{"formula": "HgGa2O4 (mercury gallium oxide)", "sg": "Fd-3m", "xc": "r2SCAN", "Hg 5d orbital occupancy per atom": 9.9, "normalized first moment of the occupied Hg 5d projected density of states about the VBM [eV]": -4.54, "Ga 4s orbital occupancy per atom": 0.5, "normalized first moment of the occupied Ga 4s projected density of states about the VBM [eV]": -5.62, "Ga 4p orbital occupancy per atom": 0.7, "normalized first moment of the occupied Ga 4p projected density of states about the VBM [eV]": -3.52}
{"formula": "CsAgCuCl4 (cesium silver copper chloride)", "sg": "P2_1/m", "xc": "r²SCAN+U+rVV10", "Cs 5p orbital occupancy per atom": 6.0, "normalized first moment of the occupied Cs 5p projected density of states about the VBM [eV]": -6.88, "Ag 4d orbital occupancy per atom": 9.8, "normalized first moment of the occupied Ag 4d projected density of states about the VBM [eV]": -2.20, "Cu 3d orbital occupancy per atom": 9.4, "normalized first moment of the occupied Cu 3d projected density of states about the VBM [eV]": -3.67}